crystal  space group  theory  result
rhombohedral ScInSe2  R-3m  HSEsol  calculated smallest direct gap 1.43 eV; density 5.36 g/cm³; energy above the convex hull of competing phases 48 meV/atom
tetragonal Ga4SnSb2Te  I-42m  hybrid DFT (HSE06)  calculated smallest direct gap 0.67 eV; calculated energy gap including spin-orbit interaction 0.45 eV